DFT results

[rev-vdW-DF2] reaction Ni(PF3)4(g) + SiH3N(CH3)2(g) → NiSi(s) + 4 PF3(g) + CH3NCH2(g) + 2 H2(g) (remark: this method missed its lab check, putting depositions too far uphill): reaction free energy with each gas at 1 bar (200 °C) = -1.74 eV, reaction free energy with each gas at 1 bar (300 °C) = -2.46 eV, reaction free energy with each gas at 1 bar (400 °C) = -3.17 eV